First-principles data

r2SCAN predicts that an O atom (bonded to 3 In and 1 Zn; 3.37 Å from the defect) at an O vacancy (charge +2; the missing O was bonded to 4 In; nearest metals In at 2.1 Å, In at 2.2 Å, In at 2.4 Å, In at 2.8 Å and In at 3.6 Å) in amorphous indium zinc oxide with an atomic In:Zn ratio of 5:1 (remark: not checked against measurements; a learned potential made the glass; without the cell's charged background, about 0.2 eV higher per unit of positive charge; with the core hole its sign may differ) has an initial-state O 1s binding-energy shift (relative to its element's mean in the defect-free film) of 0.00 eV and an initial-state O 1s binding-energy shift (relative to the same atom without the defect) of -0.18 eV.
r2SCAN predicts that an O atom (bonded to 1 In and 2 Ga; 2.56 Å from the defect) at an O vacancy (charge +2; the missing O was bonded to 3 Ga; nearest metals Ga at 2.5 Å, Ga at 2.6 Å, Ga at 2.8 Å, Zn at 3.5 Å and Ga at 3.6 Å) in amorphous In-Ga-Zn oxide (In:Ga:Zn = 1:2:1) (remark: not checked against measurements; a learned potential made the glass; includes a lasting rearrangement of the glass; without the cell's charged background, about 0.2 eV higher per unit of positive charge; with the core hole its sign may differ) has an initial-state O 1s binding-energy shift (relative to its element's mean in the defect-free film) of 0.16 eV and an initial-state O 1s binding-energy shift (relative to the same atom without the defect) of -0.07 eV.
r2SCAN predicts that an O atom (neighbours Ga at 2.05 Å (which has 6 O), In at 2.11 Å (6 O), In at 2.15 Å (3 O), In at 2.25 Å (5 O); 2.14 Å from the defect) at an O vacancy (charge 0; the missing O was bonded to 3 In and 1 Ga; nearest metals In at 1.7 Å, In at 2.2 Å, Ga at 2.2 Å, In at 2.3 Å and Ga at 3.5 Å) in amorphous form of InGaZnO₄ (remark: not checked against measurements; a learned potential made the glass; it may ionize in a larger cell; with the core hole its sign may differ) has an initial-state O 1s binding-energy shift (relative to its element's mean in the defect-free film) of 0.07 eV and an initial-state O 1s binding-energy shift (relative to the same atom without the defect) of 0.64 eV.
r2SCAN gives an O atom (bonded to 1 Ga and 3 Zn; 2.92 Å from the defect) at an O vacancy (charge 0; the missing O was bonded to 2 Ga and 1 Zn; nearest metals Ga at 1.6 Å, Ga at 1.6 Å, Zn at 2.9 Å, Zn at 3.4 Å and Zn at 3.4 Å) in amorphous Ga-Zn oxide (Ga:Zn = 1:2) (remark: not checked against measurements; a learned potential made the glass; includes a lasting rearrangement of the glass; with the core hole its sign may differ) an initial-state O 1s binding-energy shift (relative to its element's mean in the defect-free film) of 0.26 eV and an initial-state O 1s binding-energy shift (relative to the same atom without the defect) of -0.42 eV.